Calculated properties

At the DD-PBE0 on HSE06 geometries level, Mg on B's site next to O on N's site in h-BN (P63/mmc) (at the measured lattice, charge -1, spin 1/2, about Cs symmetry, nucleus: N with 3 B at 1.45 to 1.50 Å, 4.05 Å from the atom with the most spin, mean of 2 alike) shows a ¹⁴N isotropic hyperfine coupling constant of 1.21 MHz, an axial part b of the ¹⁴N hyperfine interaction (A∥ = a_iso + 2b) of 0.18 MHz, a ¹⁴N NQCC of 0.50 MHz and an atomic spin population (Voronoi partitioning) of 0.003 electrons.
At the DFT-PBEsol level, randomly placed Mo atoms on Cu sites in Cu (copper) (Fm3̄m) (concentration of 2.9 per 100 lattice sites, magnetic moments initialized parallel) (remark: relaxed without spin) shows a magnetic moment magnitude averaged over atoms of 0.00 μB and a maximum magnitude of the on-site magnetic moment of 0.00 μB.
At the PBEsol on HSE06 geometries level, Sn_C-v_C in cubic diamond (carbon) (charge -1, spin 1/2, about C2h symmetry, nucleus: C with 4 C at 1.52 to 1.56 Å, 1.52 Å from the atom with the most spin, mean of 4 alike) (remark: not a gapped ground state in this method) shows a ¹³C Fermi contact term a of -4.29 MHz, a b(¹³C) (where A∥ = a + 2b) of 0.95 MHz and an atomic spin population (Voronoi partitioning) of 0.005 electrons.
At the DFT-HSE06 level, a regular Si-Si bond near the SiO₂/Si₀.₅Ge₀.₅(001) interface with Si₀.₅Ge₀.₅ strained to Si (1.5 Å into the Si0.5Ge0.5 from interface 1, at a site bonded to 1 Ge + 1 O + 2 Si) (remark: one site in one model; one charge is only metastable; this method missed its lab check) shows a (0/-1) charge transition level above the a-SiO₂ VBM of 4.85 eV and an E_C − E_t (0/-1, a-SiO₂) of 2.62 eV.
At the RPBE//rev-vdW-DF2 level, Ni(PF3)3 adsorbed on Al-terminated Ni2Al3(10-11) (remark: the same calculation in rev-vdW-DF2 missed its lab check; some starts fell apart, so it may be short-lived) shows a formation energy relative to Ni(s), HF(g), PH₃(g) and H₂(g) of -4.74 eV.
At the LAK + Landauer transport level, oxygen interstitial in an asymmetric Σ27 CSL boundary of fcc iridium, misorientation angle 35.4°, boundary planes (1 4̄ 1)/(1̄1 4̄ 5) (site no. 40 of 123 in order of increasing energy from a machine-learning potential, 1.06 solutes per nm²) (remark: the same calculation in r2SCAN missed its lab check on pure metals' clean boundaries; the solute changed the boundary's structure) shows an excess specific resistance relative to the clean boundary of 0.040 fΩ m², a resistance-area product of 0.689 fΩ m², an average probability that an electron coming from the (1 4̄ 1) grain is reflected of 58.4 %, an average probability that an electron coming from the (1̄1 4̄ 5) grain is reflected of 57.6 % and an area-normalized Landauer conductance of 0.8415 ×10¹⁵ S/m².
At the DFT-PBEsol level, an individual Mg adatom at the Ru(0001) B-step with triangular microfacets shows a distance to the nearest Ru atom at the step's foot of 2.73 Å, a Bader charge at the foot of the step of 1.27 e and an absolute Hirshfeld spin magnetic moment at the base of the step of 0.00 μB.
At the binary-encounter-Bethe (BEB) theory on G0W0 levels//ωB97X-D3(BJ) level, gaseous InCl(OEt) (name: chloro(ethoxo)indium) (remark: not checked against measurements) shows an electron energy at the peak of the ionisation cross section of 76 eV.
According to r²SCAN on r²SCAN+rVV10 geometries, a surface Ni atom (bonded to 9 Ni, and to C of the adsorbate; 0.1 Å above the adsorbate-free surface's top heavy atom; one of 4 alike) beside the adsorbed product of the step CoCp(CO)2 → Co(C5H5)(CO)* + CO* on bare Ni(111) (coverage 1.20 per nm²) (remark: the product may have lower forms) has a ground-state partial charge on Ni from Bader analysis of 0.10 e, a final-state Bader charge of Ni, including the core-hole charge of 0.26 e, a site-resolved Ni spin moment in the electronic ground state of 0.41 μB, a μ_spin(Ni) with the core hole of -0.04 μB and a full span of initial-state Ni 2p3/2 XPS shifts within the set of like atoms (highest − lowest) of 0.09 eV.
According to DFT-r2SCAN, an additional Br atom in a-Ru₅₀Ta₅₀ (mean across simulation boxes, uncorrected for zero-point motion) (remark: not checked against measurements; a site's energy may be too low, if the glass itself settled; a most stable site has a host atom moved to another place, and a lower one may have been missed; a learned potential made the glass) has a solution energy E_s per dissolved atom at the energetically preferred site, from Br₂ gas of 1.65 eV.
At the LAK on r²SCAN geometries level, In2O3 (Ia-3) with I on 4.17% of the O sites (1.9×10²¹ cm⁻³) (periodic array of neutral dopants, at the undoped r2SCAN lattice, no spin-orbit coupling) (remark: not checked against measurements) shows a computed second-lowest gap impurity band, mean position relative to the valence band maximum of 0.61 eV, a computed bottom of the second-lowest impurity band in the gap above the valence band edge of 0.56 eV, a computed upper edge of the second-lowest in-gap impurity band relative to the VBM of 0.66 eV, a filling of the second-lowest impurity band in the gap of 100 %, a fraction of the second-lowest impurity band in the gap localized on I of 25 % and a share on I's neighbours of the second-lowest impurity band in the gap of 4 %.
At the DFT-r2SCAN level, an O vacancy near the interface of orthorhombic Hf0.5Zr0.5O2(100) on amorphous Al2O3 (1.9 Å into the amorphous Al2O3 from interface 2, at a site bonded to 3 Al) (remark: one site in one model; a metastable level in HSE06; not converged with the cell's size; the same calculation in HSE06 missed its lab check) shows an ε(+1/0) − E_VBM (orthorhombic Hf₀.₅Zr₀.₅O₂) of 2.38 eV.